First-principles data

wurtzite GaN, Mn at the Ga position neighboring a vacancy on the Ga sublattice, charge -3, spin 2, about Cs symmetry, nucleus: Ga with 4 N at 1.87 to 1.97 Å, 3.14 Å from the atom with the most spin, mean of 2 alike
functional: r2SCAN on HSE06 geometries
remark: may be spin-contaminated; the isotropic part lacks core polarization; in a test radical the isotropic part was over 25% off the all-electron value
isotropic ⁶⁹Ga hyperfine coupling a: 45.1 MHz
axial ⁶⁹Ga hyperfine coupling b (A∥ = a + 2b): 1.88 MHz

zinc-blende GaAs (space group No. 216), Os at the Ga position, charge 0, spin 1/2, about C3v symmetry, nucleus: Ga with 4 As at 2.45 Å, 8.09 Å from the atom with the most spin, mean of 3 alike
functional: DD-PBE0 on HSE06 geometries
remark: sensitive to the k-mesh; the isotropic part lacks core polarization
isotropic ⁶⁹Ga hyperfine coupling a: 40.6 MHz
axial ⁶⁹Ga hyperfine coupling b (A∥ = a + 2b): 0.96 MHz

beta-Ga<sub>2</sub>O<sub>3</sub>, Ca at the Ga position, charge 0, spin 1/2, on the Ga site with 6 O at a mean 2.00 Å, about C1 symmetry, nucleus: Ga with 6 O at 1.94 to 2.07 Å, 2.07 Å from the atom with the most spin
functional: DD-PBE0 on HSE06 geometries
remark: the isotropic part lacks core polarization
isotropic ⁶⁹Ga hyperfine coupling a: -43.5 MHz
axial ⁶⁹Ga hyperfine coupling b (A∥ = a + 2b): -0.50 MHz